formula; case; functional; remark; total in-plane IR intensity per cell (both components added) [km/mol]
OH-terminated α-cristobalite SiO₂(101) with 4.9 single Si-OH groups per nm²; "band of the Si-Si stretch of Si bonded to three Cl and Si (mixed with the symmetric Si-Cl stretch of Cl bonded to Si; one mode per cell) at the reacting site after the step O-SiMe3* + Si2Cl6 → O-Si(SiCl3)Cl2* + SiMe3Cl (earlier: SiMe3(NMe2) binds at O-H and loses NMe2 as HNMe2; SiCl3 = trichlorosilyl), simulation cell of 1.6 nm²"; DFT (PBEsol); "not checked against measurements; the product may have lower forms; rough, from few k-points"; 60